First-principles data

[ωB97M-V//ωB97X-D3(BJ) (ωB97X-V for some structures)] ligand-exchange pathway from WH(O)Cl3 + AlH3 to WH2(O)Cl2 + AlH2Cl in the gas phase (remark: not checked against measurements): activation enthalpy at 298 K (from separated reactants, singlet path) = -12.0 kJ/mol
[PBE0-D3(BJ)//ωB97X-D3(BJ)] ligand-exchange pathway from Ti(CH3)Cl3 + SiH2Cl2 to TiHCl3 + SiHCl2CH3 in the gas phase (remark: not checked against measurements): activation enthalpy at 298 K (from separated reactants, singlet path) = 88.1 kJ/mol
[r2SCAN-D4//ωB97X-D3(BJ)] B(CH2)(CH3)2 + NH3 abstraction channel of the gas-phase B(CH3)3 + NH2 reaction (remark: the same calculation in ωB97M-V missed its lab check on activation energies): activation enthalpy at 298 K (from separated reactants, doublet path) = 2.4 kJ/mol
[CCSD(T)//ωB97X-D3(BJ)] ligand-exchange pathway from ZrHF3 + SiH4 to ZrH2F2 + SiH3F in the gas phase (remark: not checked against measurements; the saddle lies below the separated products; its basis overbinds saddles with such heavy atoms, so the barrier is probably too low): activation enthalpy at 298 K (from separated reactants, singlet path) = 94.5 kJ/mol
[ωB97M-V//ωB97X-D3(BJ)] protonolysis reaction SiH2Cl2(g) + H2(g) → SiH3Cl(g) + HCl(g) (remark: this method missed its lab check on activation energies): activation enthalpy at 298 K (from separated reactants, singlet path) = 218.5 kJ/mol
[r2SCAN-D4//ωB97X-D3(BJ)] the gas-phase protolysis GaF3 + PH3 → Ga(PH2)F2 + HF (remark: the same calculation in ωB97M-V missed its lab check on activation energies): activation enthalpy at 298 K (from separated reactants, singlet path) = 14.5 kJ/mol
[r2SCAN-D4//ωB97X-D3(BJ)] gas-phase addition Mo((CH3)3CN)2(N(CH3)2)2 + HCl → Mo((CH3)3CNH)((CH3)3CN)(N(CH3)2)2Cl (remark: not checked against measurements): activation enthalpy at 298 K (from separated reactants, singlet path) = -51.9 kJ/mol
[r2SCAN-D4//ωB97X-D3(BJ)] protonolysis reaction TiCl4(g) + CH3CH2OH(g) → Ti(CH3CH2O)Cl3(g) + HCl(g) (remark: the same calculation in ωB97M-V missed its lab check on activation energies): activation enthalpy at 298 K (from separated reactants, singlet path) = 2.5 kJ/mol
[CCSD(T)//ωB97X-D3(BJ)] AlF3 + CH3C(O)OH → Al(CH3C(O)O)F2 + HF (protonolysis, gas phase) (remark: the same calculation in ωB97M-V missed its lab check on activation energies; the saddle lies below the separated products): activation enthalpy at 298 K (from separated reactants, singlet path) = -54.7 kJ/mol
[PBE0-D3(BJ)//ωB97X-D3(BJ) (ωB97X-V for some structures)] gas-phase ligand exchange MoCp(CO)2(NO) + Al(CH3)3 → Mo(CH3)(CO)2(NO) + Al(CH3)2Cp (remark: not checked against measurements; the saddle lies below the separated products): activation enthalpy at 298 K (from separated reactants, singlet path) = 177.1 kJ/mol
[ωB97M-V//ωB97X-D3(BJ)] gas-phase silylation Hf(N(CH3)2)3Cp + Si2H6 → Hf(N(CH3)2)2(SiH3)Cp + SiH3N(CH3)2 (remark: not checked against measurements): activation enthalpy at 298 K (from separated reactants, singlet path) = 72.4 kJ/mol
[ωB97M-V//ωB97X-D3(BJ)] oxidative addition reaction Ir(CH2CHCH2)(CO)3 + CH3CH2I → Ir(CH2CHCH2)(C2H5)I(CO)3 in the gas phase (remark: this method missed its lab check on activation energies; backside and radical paths weren't searched): activation enthalpy at 298 K (from separated reactants, singlet path) = 173.3 kJ/mol